First-principles data

CaCuAsF (space group P4/nmm); r2SCAN; lattice constant a: 3.793 Å; lattice constant c: 9.083 Å; density: 5.020 g/cm³; mean distance to the nearest neighbour: 2.383 Å; shortest distance from Ca to its first shell of neighbours: 2.318 Å; longest distance from Ca to its first shell of neighbours: 2.318 Å
trigonal In₂Ga₂PSb₃ (space group P3m1, No. 156), under biaxial strain of -2.4% in the (0001) plane; PBEsol; energy relative to the unstrained cell: 11.22 meV/atom; mean in-plane stress, positive in tension: -2.531 GPa
TiPdNiAl (space group P-6m2); TM; density of states within about 0.2 eV of the Fermi level: 0.718 states/eV per atom
tetragonal BaAuPdGe₂ (space group I4̄m2, No. 119); LDA+SOC; density of states within about 0.2 eV of the Fermi level: 0.582 states/eV per atom
hexagonal HgF (space group P6₃mc, No. 186); HSE12; density of states within about 0.2 eV of the Fermi level: 0.182 states/eV per atom; mean Fermi velocity: 10.56 10⁵ m/s
tetragonal BaSr₂Lu₂O₆ (space group I4/mmm, No. 139); HSE06; calculated smallest direct gap: 3.904 eV; hole mass (harmonic mean over directions): 1.487 m_e
Mn2AlAu (space group P4/mmm); PET-OMat-S (machine-learned potential); bulk modulus: 130 GPa
trigonal Cd₅Hg₃S₈ (space group P3m1, No. 156), P3m1-type order, 38% pairs of dissimilar atoms; r2SCAN; volume: 26 Å³ per atom